First-principles data

Crystal & Symmetry & Case & Method & Remark & Result & measured \\
\hline
Be2 O5 Zn3 & Imm2 & - & GGA-PBEsol & - & a 2.960 Å; b 15.48 Å; unit cell dimension c 4.170 Å; density ρ 5.112 g/cm^3; mean distance to the closest neighbouring atom 1.761 Å; Zn–neighbour distance averaged over the 4 closest atoms 1.956 Å & - \\
As2 C2 Te1 & - & 2D sheet & DFT-LDA & - & electronic DOS in a window of about ±0.4 eV centered on the Fermi energy 0.232 states/eV per atom & - \\
Ca1 O6 Pb1 Ti2 & I-42m & - & GGA-PBE & - & formation energy per atom -2.67 eV/atom & - \\
ordered HfNCl0.5Br0.5 & R3m & 2D sheet, number of layers: 3 & r2SCAN+rVV10 & doubtful & VBM depth below vacuum 6.16 eV & - \\
beta′-MgAg (110) & - & thickness t = 7.0 Å & GGA-PBEsol & - & mean distance to the closest neighbouring atom 2.798 Å; z_max − z_min of the slab's atomic positions 4.750 Å; minimum interatomic distance 2.749 Å & - \\
C2 Ti1 V1 (10-10) & R-3m & thickness t = 5.2 Å & PW91 & doubtful: it includes the strain energy of another functional's geometry & surface energy per unit area 3.61 J m-2 & - \\
wurtzite GaAs & P63mc & (11-20) surface, 8.0 Å film & GLLB-SC & - & calculated direct band gap 2.627 eV & bulk GaAs (F-43m): band gap 1.42 eV (298 K, direct) \\
As1 Nb1 Si1 & - & slab model of the (100) surface, approximately 10 Å thick & WC & - & work function Φ 4.39 eV & - \\
rock salt CdS & - & - & MACE-MPA-0 (machine-learned potential) & - & B0 71 GPa & CdS (wurtzite, P63mc): bulk modulus 62.7 GPa \\
HgZn3S4 & P-4m2 & Bi substituting for S (next to 4 Zn), under +1.2% of biaxial strain in the (001) plane (on the ordered crystal's own axes), 1 in 16 & PBE+D3(BJ) & doubtful & total spin magnetic moment of the cell 0.333 μB; largest on-site spin moment 0.177 μB & - \\
Ge1 Ni1 Pd1 Si1 & Pm & neutral germanium-on-palladium antisite (Ge_Pd) (site 1 of 2), 32-atom supercell, elemental reference states & GGA-PBE & doubtful: it includes the strain energy of another functional's geometry & defect formation enthalpy ΔHf 2.88 eV & - \\
ordered Ge1.5Sn0.5SiN4 & P1 & - & GGA-PBE & doubtful & reciprocal of the direction-averaged inverse hole effective mass 1.380 mₑ & - \\
ordered InP0.6As0.4 & Cm & germanium at the arsenic position (Ge_As) (site 2 of 2), substitution level 1/6 & GGA-PBEsol & - & substitutional energy 1.16 eV & - \\
ordered Si0.125Ge0.875 & Cm & neutral germanium vacancy defect (Vac_Ge) (site 6 of 7), calculated in a cell of 32 atoms & GGA-PBE & - & avg. 1NN radial relaxation around the defect (+ outward, − inward) -0.152 Å; maximum host-atom displacement 0.353 Å & - \\
Mo1 Nb1 S4 & P-6m2 & bismuth at the molybdenum position (Bi_Mo), substitution level 1/4 & optB88-vdW & doubtful: it includes the strain energy of another functional's geometry & substitutional energy 5.23 eV & - \\
PbSb2O6-type SrSb2O6 & P-31m & (10-11) surface, 10.5 Å film & GGA-PBEsol & - & mean distance to the closest neighbouring atom 2.034 Å; z_max − z_min of the slab's atomic positions 9.248 Å; minimum interatomic distance 1.870 Å & - \\
Cd2 Te3 Zn1 (100) & Imm2 & thickness t = 4.5 Å & GGA-PBEsol & - & E_vac − E_CBM 3.28 eV & - \\
ordered Sn0.5Ge0.5Bi2Te4 & C2/m & 2D sheet, number of layers: 2 & PW91 & - & VBM depth below vacuum 4.72 eV & - \\
Li4CuFeCl8 & C2/m & Zn substituting for Li (site 2 of 2), 1 in 8 & GGA-PBEsol & - & a 11.25 Å; b 4.999 Å; unit cell dimension c 10.33 Å; mean distance between the dopant and its 6 nearest neighbours 2.448 Å; per-atom volume change ΔV/V0 0.629 % & - \\
Au2 Nb3 & - & slab model of the (001) surface, approximately 8 Å thick & GGA-PBEsol & - & electronic DOS in a window of about ±0.2 eV centered on the Fermi energy 1.096 states/eV per atom & - \\
Be1 S3 Se1 Zn3 (11-20) & R3m & thickness t = 3.8 Å & GGA-PBEsol & - & VBM depth below vacuum 6.21 eV & - \\
As2 Ca1 Cd2 (11-20) & P-3m1 & thickness t = 8.9 Å & PBE+D3 & doubtful: it includes the strain energy of another functional's geometry & surface energy per unit area 0.84 J m-2 & - \\
Al3 As2 Sb1 & P3m1 & phosphorus at the arsenic position (P_As) (site 1 of 2), substitution level 1/8 & PET-OMat-S+D3(BJ) (machine-learned potential) & - & substitutional energy -0.20 eV & - \\
S1 Se5 Sn2 Zr1 & - & 2D sheet & r²SCAN & - & reciprocal of the direction-averaged inverse hole effective mass 0.344 mₑ; alloy formation energy referenced to the corresponding ZrSn2S6 and ZrSn2Se6 sheets -9.759 meV atom⁻¹ & - \\